Computed values

Compound	Case	Method	Remark	Effective correlation energy U [eV]
peroxide defect formed by hole self-trapping (charge state +2) in low-density a-InGaZnO4 (5.24 g/cm³)	located within a few Å of an O atom contributing to the VBM, whose bonds were originally 1.88 Å to Ga, 1.90 Å to Zn and 2.06 Å to In	DD-PBE0	a learned potential made the glass; not checked against measurements, and a related check on crystals missed; a single hole may be bound too weakly; one site in one model	-0.37